Calculated properties

Calculations on an In DB (neighbors: 2 P, 1 O) near the Al2O3/InP(001) interface (In-terminated InP) (0.4 Å into the InP from interface 2, the lower cation-terminated (001) face of InP against Al2O3, total charge 0, reaction: In• + NH3 → In-NH2 + H) with DFT-HSE06 (remark: one path at one site in one model; the released atom ends up bonded, not free; not checked against measurements) yield an energy of the transition state relative to the neutral dangling bond alone and NH3 in the gas of 1.64 eV and an energy of the final state relative to the neutral dangling bond alone and NH3 in the gas of 0.80 eV.